Calculated properties

palladium adatom on free-standing single-layer 1T-SnS2 was studied in DFT-HSE06 (remark: such sites, shapes and spins missed their lab check), where its height of the Pd atom above the sheet's outer atomic plane (charge +1) equals 0.33 Å, its Bader charge of the Pd atom (charge +1) equals 0.20 e, its net spin moment (charge 0) equals 0.0 μB, its distance from the Pd atom to its nearest neighbour, S (charge 0) equals 2.36 Å, its height of the Pd atom above the sheet's outer atomic plane (charge 0) equals 0.35 Å and its Bader charge of the Pd atom (charge 0) equals 0.03 e.